Calculated properties

DFT (r2SCAN) run on molybdenum(III) oxide (P21/m, #11) finished: volume = 10.8 Å³/atom
DFT (r2SCAN) run on Mn2CoAlC (P4/mmm) finished: largest atomic moment = 2.82 μB, magnetisation = 1.43 T, size of the spin polarisation at Fermi level = 37 %, lead of parallel spins over the best other order = 11 meV per magnetic atom
r2SCAN+U run on α-quartz germanium dioxide (P3121, #152) finished: net moment = 0.00 μB/atom
DFT (r2SCAN) run on zavaritskite (bismuth oxyfluoride) (P4/nmm, #129), (001) face finished: ionization energy = 6.98 eV
DFT (r2SCAN) run on Ag1 Fe2 Na1 S4 (P21, #4) finished: bulk modulus = 33 GPa
r2SCAN+rVV10 run on As3 Au1 Si1 Sn2 (P1, #1) finished: volume = 23.2 Å³/atom
r2SCAN+rVV10 run on neodymium disulfide (P21/c, #14) finished: shear modulus = 46 GPa, Young's modulus = 116 GPa
r2SCAN+rVV10 run on Fe1 Ge1 S2 (P21/m, #11) finished: energy of formation = -0.31 eV/atom